YGeTe3 (space group Cmc21); r²SCAN+rVV10; net magnetic moment μ: 0.0 μB per atom
Li4Au2InSn (space group I-42d); DFT-r2SCAN; net magnetic moment μ: 0.0 μB per atom
MgAlSiBAs4 (space group I-4); DFT-r2SCAN; mean atomic volume: 20 Å^3/atom
BaIrAl4Si2 (space group P4/mmm); DFT-r2SCAN; G: 58 GPa; Young modulus: 144 GPa
Ca3NdCu2Al2O10 (space group P21), wavelength: 555, thickness: 200; r²SCAN, for the best-conducting or the mean polarisation; photon energy for an interband contribution of 1 to the imaginary permittivity (light polarized along the best-conducting direction or polarization-averaged): 0.45 eV
ordered Cd0.5Zn0.5O (space group P3m1); DFT-HSE06; mean atomic volume: 14 Å^3/atom
AgInSnSe4 (114) surface (space group I-4); r²SCAN+rVV10; surface energy per unit area: 0.6 J/m^2
Sn3W2O9 (11-20) surface (space group P63/m); DFT-r2SCAN; surface energy per unit area: 0.3 J/m^2